DFT results

1. C vacancy near the interface of SiO2 on 4H-SiC(11-20), 6.8 Å into the 4H-SiC from interface 2, at a site bonded to 4 Si: TASK (remark: one site in one model; shallow levels aren't counted) equilibrium defect charge at EF − EV = 0, referenced to the 4H-SiC valence band 2 e, stable charge q for a Fermi energy at the 4H-SiC conduction-band edge -2 e